When SnO (Pmn2_1) is calculated with MACE-MPA-0 (machine-learned potential) (remark: doubtful: it includes the strain energy of another functional's geometry), the energy relative to the Cmc21 phase is -43.16 meV per atom.